Simulation summary

Q: What does DFT (r2SCAN) give for the (001) facet of LaPd2O4 [I41/a] (outermost layer 2 O, subsurface 2 Pd and, on the other side, outermost layer La, subsurface 2 O)?
A: The mean specific surface energy is 2.01 J/m^2 and the directionally averaged mean tensile surface stress f is -0.5 N/m.

Q: What does DFT (r2SCAN) give for the (0001) surface of NiPdP [P-62m] (ending in Ni3P2 over Pd3P and, on the other side, ending in Pd3P over Ni3P2)?
A: The mean specific surface energy is 1.17 J/m^2 and the directionally averaged mean tensile surface stress f is 1.9 N/m.